* monoclinic Rb3Pa2UN6 in C2/m: r2SCAN uranium site moment 0.93 μ_B
* Ni3Rh4Ir2 in C2/m: r2SCAN iridium site moment 0.18 μ_B
* Cs2CuF8 in C2/m: r2SCAN copper site moment 0.52 μ_B
* monoclinic Sr2PdRhO6 in C2/m: r2SCAN palladium site moment 0.22 μ_B, rhodium site moment 1.04 μ_B
* orthorhombic CuMnS2 in Pmma: r2SCAN copper site moment -0.14 μ_B, manganese site moment 3.90 μ_B
* monoclinic AgAu2F8 in P2_1/c: r2SCAN silver site moment 0.54 μ_B
* orthorhombic Ca2YMg2 in Cmmm: r2SCAN yttrium site moment 0.17 μ_B
* AgRe2O8 in P-1: r2SCAN+rVV10 silver site moment 0.50 μ_B
* K2AcUSe4 in P2/m: r2SCAN+rVV10 uranium site moment 2.69 μ_B
* rhombohedral Na2TlNpBr6 in R3: r2SCAN+U neptunium site moment 3.78 μ_B
* antiperovskite Fe3RhN in Pm-3m: r2SCAN iron site moment 2.74 μ_B, rhodium site moment 1.01 μ_B, nitrogen site moment 0.05 μ_B
* rhombohedral Ce2Ir3Be in R-3m: r2SCAN cerium site moment 0.37 μ_B, iridium site moment -0.03 μ_B